1. tausonite (strontium titanium oxide), Ca_Sr, site fraction 1/8: TPSS (remark: doubtful: it includes the strain energy of another functional's geometry) substitution energy 0.33 eV
2. manganese diboride in P6/mmm, #191, Fe_Mn, site fraction 1/8: PBE (remark: doubtful: it includes the strain energy of another functional's geometry) substitution energy 0.89 eV
3. CdZnAsPS6 in P1, #1: PET-OMat-S+D3(BJ) (machine-learned potential) bulk modulus 29 GPa
4. Ge2Si in C2/m, #12, (100)-oriented surface, hydrogen-terminated film, 6.0 Å thick: HSE06@PBE computed band gap 2.11 eV
5. AlInPO5 in P1: SevenNet-l3i5+D3(BJ) (machine-learned potential) bulk modulus 66 GPa
6. AlGa2As3 in Cmc2_1, #36, (010)-oriented surface, 3.5 Å slab: PBEsol surface energy 0.55 J/m2
7. FePt4Co2Ni in P-4m2, #115: WC density of states within about 0.4 eV of the Fermi level 1.109 states/eV per atom, spin polarisation near the Fermi level -41.70 %, largest spin moment on one atom 2.938 μB
8. Sn2SSe3 in P3m1, #156, neutral Se_Sn (next to 6 Se), 24-atom host supercell, chemical potentials taken from the elemental phases: revPBE+D3(BJ) (remark: doubtful: it includes the strain energy of another functional's geometry) formation energy 1.46 eV
9. In4Te2SeS in Pm: PBE+D3(BJ) mean spacing of the layers 8.609 Å
10. Sn2S3Te in P3m1, #156: r2SCAN density of states within about 0.4 eV of the Fermi level 0.227 states/eV per atom
11. hafnium germanate in I4_1/a, #88, (001)-oriented surface, 10.5 Å slab: HSE06@PBE computed smallest direct gap 5.767 eV
12. ScHfCu2 in P4/mmm, #123, (110)-oriented surface, 9.0 Å slab: PBEsol work function 3.80 eV